crystal & space group & theory & mean distance from the Nb site to its 7 nearest neighbours [Å] \\
\hline
Zr2NbHfSi4 & Pm & r2SCAN & 2.718 \\
WNb3Si4 & No. 6 & PBE & 2.653 \\
HfNb3Si4 & Pm & PBEsol & 2.653 \\
NbTi3Si4 & No. 6 & PBE & 2.654 \\